Formula & Space group & System & Theory & Remark & Result \\
\hline
alpha-quartz silicon(IV) oxide & - & germanium replacing silicon complexed with zirconium replacing silicon, charge -1, spin 1/2, about C1 symmetry, nucleus: O with 1 Si at 1.61 Å, 1 Ge at 1.95 Å and 1 Zr at 2.57 Å, 1.95 Å from the atom with the most spin & r2SCAN on HSE06 geometries & a lower, rearranged state exists; in a test radical the isotropic part was over 25% off the all-electron value & isotropic ¹⁷O hyperfine coupling a -138 MHz; axial ¹⁷O hyperfine coupling b (A∥ = a + 2b) -25.2 MHz \\
gas-phase dissociation Mn(OH)(acac) → Mn(acac) + OH & - & acac: acetylacetonato & B2GP-PLYP-D3(BJ)//ωB97X-D3(BJ) & not checked against measurements & bond dissociation energy at 0 K 4.36 eV \\
Pt(111) (clean surface) & - & ordered monolayer of the amine C12H27N (R-NH2 → RNH2*, R = dodecyl), molecules packed at 4.28 per nm², 2 to a cell & rev-vdW-DF2 & this kind of calculation missed its lab check; such tilts were far too large & mean tilt of the tails from the surface normal 41.5 degrees \\
silver-containing Σ = 13 (510)[001] symmetrical tilt boundary in body-centred cubic Mo & - & occupying Mo lattice sites, 3.95 solutes per nm² & r²SCAN & - & shortest Ag-Mo distance 2.94 Å; shortest Ag-Ag distance 3.15 Å; Bader charge of the Ag solute -0.37 e; expansion normal to the boundary, relative to the clean one 0.17 Å \\
Ir & Fm-3m & Al-F pair (Al on Ir's site and F off-centre on a vacant Ir site), 108-site supercell & r²SCAN & this method missed its lab check on indium's pairs in Cu and Ag; may include binding to the vacancy beside F & binding energy (of the most stable configuration found, positive if they attract) 1.007 eV \\
ordered Hf0.5Zr0.5O2 & Pc & lanthanum replacing zirconium, net magnetization 2 μB (q = +1), 1 μB (q = 0) & HISS & the same atoms are lower as another defect; the host also self-traps holes; such barriers missed their lab check, and real ones can be far lower & classical capture barrier from the configuration-coordinate curves (hole capture at charge 0) 0.02 eV; Marcus capture barrier (hole capture at charge 0) 0.03 eV \\
hexagonal La2O3 & P-3m1 & Al on La's site next to N on O's site, charge +4, at a 4-fold site of O, C1 symmetry, atom: the defect's Al, with 3 O, 1 N and 1 La as neighbours & r²SCAN & - & single-atom (Einstein) wavenumber (stiffest axis, with all other atoms held) 570 cm-1; single-atom (Einstein) wavenumber (middle axis, with all other atoms held) 518 cm-1; single-atom (Einstein) wavenumber (softest axis, with all other atoms held) 447 cm-1 \\
adsorbed F2 on clean AlN(10-10) & - & coverage 1.08 per nm², reacted: split into 2 × F (on Al), 1 F-F bond opened & r2SCAN+rVV10 & - & nonlocal dispersion term of the adsorption energy -0.10 eV \\
carborundum (SiC) & P6_3mc & helium interstitial at the 30-degree Si-core basal-plane Shockley partial, 4H polytype, Burgers vector 1/3⟨1-100⟩, line along ⟨11-20⟩, glide plane (0001), core structure: glide set, with its core atoms paired along the line, one defect per 12.3 Å of line & r²SCAN & this method missed its lab check in Si & binding energy to the dislocation (positive if they attract, Fermi level 0.44 eV above the valence band) 0.63 eV; binding energy to the dislocation (positive if they attract, Fermi level 2.44 eV above the valence band) 0.63 eV \\
amorphous In-Zn oxide (In:Zn = 1:1) & - & O atom (bonded to 3 In and 2 Zn; 3.32 Å from the defect) at an O vacancy (charge 0; the missing O was bonded to 3 In; nearest metals In at 2.0 Å, In at 2.3 Å, In at 2.6 Å, Zn at 3.2 Å and Zn at 3.3 Å) & HSE06 on r2SCAN geometries & such values missed their lab check; a learned potential made the glass; it may ionize in a larger cell; the sign means little, as η is near 1 & quadrupole coupling C_Q of ¹⁷O 0.85 MHz \\
the reaction SiHBr3* → SiHBr2* + Br* on Si-terminated HfSi(210) (axes b < c < a) & - & - & rev-vdW-DF2 & this method missed its lab check; the barrier may be too low, as DFT didn't follow the whole path; it probably has a faster way to split & activation barrier from the adsorbed reactant 0.05 eV; energy of the transition state relative to the gas-phase reactant -2.01 eV \\
free-standing (001) slab of antipolar orthorhombic (Pbca) HfO2 with 6 cation layers & - & indexed on a 10.0 × 5.2 × 5.0 Å cell, bare, doped with 2 N for O and 1 O vacancy per 52 Å² cell, dopants in the outermost cation layer & r2SCAN on r2SCAN+rVV10 geometries & the same calculation in r2SCAN+rVV10 missed its lab check; includes a rearrangement of a face with the dopants in the middle & segregation energy from the film's middle (negative if favorable) -1.098 eV per N \\